Simulation summary

DFT (PBEsol) predicts that Ta₂MoCd (space group Fm3̄m) (remark: doubtful) has an electronic density of states at the Fermi level N(EF) of 0.202 states/eV per atom.